Computed values

- orthorhombic Ti2RhCu2Ge2Si2 (space group Pnma): r²SCAN theoretical density 6.78 g/cm^3, energy above the convex hull of competing phases 46 meV/atom, cohesive energy Ec 4.90 eV atom⁻¹, DOS at the Fermi level 0.28 per eV per atom
- monoclinic Ni2InAlO5 (space group P21): r2SCAN+U theoretical density 5.89 g/cm^3, energy above the convex hull of competing phases 38 meV/atom
- orthorhombic Sm2CrN3 (space group Immm): r²SCAN theoretical density 7.88 g/cm^3, energy above the convex hull of competing phases 83 meV/atom, DOS at the Fermi level 0.20 per eV per atom
- hexagonal Hf2VN4 (space group P63/mmc): r2SCAN+rVV10 theoretical density 9.56 g/cm^3, energy above the convex hull of competing phases 77 meV/atom, cohesive energy Ec 6.99 eV atom⁻¹, DOS at the Fermi level 0.48 per eV per atom
- LaAgSb2O5 (space group P-1): r2SCAN+rVV10 theoretical density 5.50 g/cm^3, energy above the convex hull of competing phases 184 meV/atom, cohesive energy Ec 4.89 eV atom⁻¹
- monoclinic LaCu2Au4 (space group P21/c): r²SCAN theoretical density 13.63 g/cm^3, energy above the convex hull of competing phases 18 meV/atom, cohesive energy Ec 4.09 eV atom⁻¹, DOS at the Fermi level 0.40 per eV per atom
- tetragonal YMnCoSi2 (space group P4/nmm): r²SCAN theoretical density 5.54 g/cm^3, energy above the convex hull of competing phases -2 meV/atom, cohesive energy Ec 4.98 eV atom⁻¹, DOS at the Fermi level 0.27 per eV per atom
- hexagonal TaCo3B2 (space group P63/mmc): r²SCAN theoretical density 10.93 g/cm^3, energy above the convex hull of competing phases 42 meV/atom, cohesive energy Ec 6.13 eV atom⁻¹, DOS at the Fermi level 0.49 per eV per atom
- rhombohedral Li2Mn(O2)3 (space group R-3): r2SCAN+U theoretical density 3.14 g/cm^3, energy above the convex hull of competing phases 278 meV/atom
- FeRhO3 (space group P63/mmc): r2SCAN+U theoretical density 6.36 g/cm^3
- orthorhombic NiSi2S5 (space group Pnma): r2SCAN+rVV10 theoretical density 2.84 g/cm^3, energy above the convex hull of competing phases 47 meV/atom, cohesive energy Ec 4.39 eV atom⁻¹
- monoclinic W2RuSi3 (space group P21): r²SCAN theoretical density 10.99 g/cm^3, energy above the convex hull of competing phases 112 meV/atom, cohesive energy Ec 6.31 eV atom⁻¹, DOS at the Fermi level 0.36 per eV per atom
- rhombohedral LiAgF6 (space group R-3), no spin: r²SCAN theoretical density 3.99 g/cm^3, cohesive energy Ec 2.63 eV atom⁻¹
- Pt4InTe7 (space group P-3m1), no spin: r2SCAN+rVV10 theoretical density 9.94 g/cm^3, cohesive energy Ec 4.17 eV atom⁻¹, DOS at the Fermi level 0.353 per eV per atom
- tetragonal cobalt arsenide (space group I4/mmm): r2SCAN+rVV10 theoretical density 6.37 g/cm^3, cohesive energy Ec 4.04 eV atom⁻¹, DOS at the Fermi level 0.431 per eV per atom [measured: CoAs (orthorhombic, Pnma): density = 8.22 g/cm³ (298 K)]
- rhombohedral Tc7SiO24 (space group R-3): r²SCAN theoretical density 4.81 g/cm^3, energy above the convex hull of competing phases 114 meV/atom, cohesive energy Ec 5.10 eV atom⁻¹, DOS at the Fermi level 0.24 per eV per atom